First-principles data

| Formula | Space group | Theory | Remark | Result |
|---|---|---|---|---|
| TaTi3Mo4 | Pmm2 | PET-OMAD-S (machine-learned potential) | doubtful: the cell is unstable against strain in DFT | Hill shear modulus 52.02 GPa; E_VRH 142.8 GPa; νH 0.372; aggregate compressional wave velocity VP 5.257 km/s; polycrystalline shear wave velocity 2.374 km/s; Debye temperature ΘD from the average sound velocity 316.8 K |
| AgZrZn2 | Amm2 | r²SCAN | - | enthalpy of formation -0.1 eV per atom |
| BaMgAg2Te2F2 | P4mm | r²SCAN | without LO-TO splitting | highest phonon wavenumber at q = 0 (without LO–TO splitting) 273 cm⁻¹ |
| Li2HfN2 | P-3m1 | r²SCAN | - | V/N 10 Å3/atom |